First-principles data

* water-solvated [Ti(C₂H₄NO₂)(OH)₃(H₂O)] complex, distorted octahedral, singlet, ligand bound by 1 O on N and 1 carbonyl O, protonated at amide N; ligand, in any protonation state: acetohydroxamate: ωB97M-V/SMD//B3LYP-D4 with no outer waters Wiberg bond order from Ti to the ligand's O on N 0.58, Wiberg bond order from Ti to the ligand's carbonyl O 0.37, lowest Wiberg index between titanium and a hydroxo ligand 0.91, maximum Ti–OH Wiberg bond index 0.94, WBI(Ti–OH₂) 0.20